Computed values

marcasite-type NiSe2 in Pnnm by GGA-PBEsol → lowest optical phonon at the zone centre (negative if imaginary) 77.28 cm⁻¹
Hg3S2Se in R3m, No. 160 by HLE16 → calculated smallest direct gap 0.254 eV
ordered Mg0.75Hg0.25S in Cmmm, No. 65, [100], [010] shear strain component = +5.4% by HISS (remark: without LO-TO splitting) → highest zone-center phonon frequency 327 cm-1
Ag2ZnPbSe4 in I-4, No. 82 by HISS+SOC → calculated band gap 0.46 eV
ZnTe in F-43m by RS-DDH → calculated band gap 2.03 eV; vs lab value: band gap = 2.25 eV (cubic, 300 K)
Sr2SbBr in P4/mmm by AM05 → elastic constant C33 101.8 GPa, elastic constant C44 12.58 GPa, Poisson's ratio (Hill average) 0.237, longitudinal speed of sound in a polycrystal 3.575 km/s, transverse speed of sound in a polycrystal 2.099 km/s, elastic Debye temperature 211.4 K
SrSb3 in C2/m, No. 12 by r²SCAN → formation energy -0.54 eV/atom
Al2NP in R3m, No. 160, -3.6% (0001) biaxial strain, out-of-plane dimension fixed by SCAN+rVV10 → calculated band gap 0.00 eV